DFT results

Calculations on the (01-12) face of spinel MgAl5O7N (space group R3m) with DFT-r2SCAN yield an E_surf of 1.52 J/m².

Calculations on the (101) face of tetragonal ordered Ga0.5Al0.5Bi (space group I-42d) with r2SCAN+rVV10 yield an E_surf of 0.63 J/m².

Calculations on the (20-21) face of hexagonal V2GeC (space group P63/mmc) with DFT-r2SCAN yield an E_surf of 2.00 J/m².

Calculations on the (22-1) surface of AlSb15Br48 (space group Cm) with r2SCAN+rVV10 yield an E_surf of 0.16 J/m².

With DFT-r2SCAN, we obtain for the (411) surface of Ca4Al6O12S (space group I-43m) (remark: may be polar) an E_surf of 1.57 J/m².

Calculations on the (110) face of orthorhombic Y3Ni (space group Pnma) with DFT-r2SCAN yield an E_surf of 1.18 J/m².

Calculations on the (001) face of tetragonal RaPbCl2F2 (space group P4mm) with DFT-r2SCAN yield an E_surf of 0.21 J/m².

Calculations on the (301) face of tetragonal Rb2CdSnTe4 (space group I-42m) with r2SCAN+rVV10 yield an E_surf of 0.39 J/m².

Calculations on the (01-1) surface of AgAlSi3O8 (space group P-1) with DFT-r2SCAN (remark: perhaps lowered by a distortion) yield an E_surf of 1.33 J/m².

With DFT-r2SCAN, we obtain for the (21-30) face of hexagonal GdCo3Ga2 (space group P6/mmm) an E_surf of 1.70 J/m².

With r2SCAN+rVV10, we obtain for the (102) face of tetragonal ordered CdTe0.25S0.75 (space group I-42m) an E_surf of 0.49 J/m².

Calculations on the (1-10) face of triclinic TlTi8Nb8Sb7O48 (space group P1) with DFT-r2SCAN yield an E_surf of 0.81 J/m².

Calculations on the (110) face of orthorhombic Ho3GaO6 (space group Cmc21) with DFT-r2SCAN yield an E_surf of 1.16 J/m².

With DFT-r2SCAN, we obtain for the (111) face of orthorhombic Th2CoC (space group Cmcm) (no spin) an E_surf of 1.09 J/m².

With r2SCAN+rVV10, we obtain for the (0001) face of rhombohedral PbCdTe2 (space group R-3m) an E_surf of 0.45 J/m².

With DFT-r2SCAN, we obtain for the (130) face of orthorhombic Ti4CuO2 (space group Cmcm) an E_surf of 1.68 J/m².